According to HSE06 + one-dimensional multiphonon theory, Pt on Ga's site in CuAu-I ordered InGaAs2 (space group P-4m2) (net spin 0 μB at charge +1 and 1 μB at charge 0) (remark: the spin is unsure; such values missed their lab check badly, and real capture can be far faster) has a direct multiphonon capture cross-section at 300 K (hole capture at charge 0) of 2.2e-14 cm², a direct multiphonon capture cross-section at 150 K (hole capture at charge 0) of 1.9e-14 cm², a direct multiphonon capture cross-section at 450 K (hole capture at charge 0) of 2.2e-14 cm², a direct multiphonon capture coefficient at 300 K (hole capture at charge 0) of 3.9e-07 cm³/s and an activation energy of the capture cross-section near 300 K (hole capture at charge 0) of 0.00 eV.
At the rev-vdW-DF2 on r²SCAN+rVV10 geometries level, the reaction Si-H + H2O → Si-OH + H2 of one molecule with one Si-H bond in amorphous SiCN:H with a hydrogen content of 39 at.% (simulation cell Si36N22C28H54) (average of 3 typical bonds) (remark: barely checked against measurements; the glass is a bond-switching model; probably about 0.2 eV too low, to judge by coupled cluster on molecules) shows a transition-state energy (relative to the free gas and the empty glass) of 1.46 eV and an activation barrier (from the molecule's lowest state beside the bond) of 1.88 eV.
At the HSE06 on r²SCAN geometries level, an O atom (bonded to 1 In, 1 Ga and 2 Zn; 3.39 Å from the defect) at an O vacancy (charge 0; the missing O was bonded to 2 In and 1 Ga; nearest metals In at 1.5 Å, In at 2.0 Å, Ga at 2.9 Å, Ga at 3.2 Å and In at 3.2 Å) in amorphous InGaZnO4 of low density (5.53 g/cm³) (remark: such values missed their lab check; a learned potential made the glass) shows a quadrupole coupling C_Q of ¹⁷O of 2.88 MHz.
According to DFT-r2SCAN, the O atom (of those within 4 Å) whose 1s level changes most at an O vacancy (charge +2) in amorphous oxide with a metal composition of In:Ga:Zn = 2:1:1 (remark: such values missed their lab check; a learned potential made the glass; some sites aren't minima in HSE06; some sites include a lasting rearrangement of the glass) has a size of the quadrupole coupling C_Q of ¹⁷O (mean over the 3 sites where it's bonded to 2 In and 2 Zn) of 2.89 MHz and a size of the quadrupole coupling C_Q of ¹⁷O (mean over the 5 sites where it's bonded to 1 In, 1 Ga and 1 Zn) of 4.45 MHz.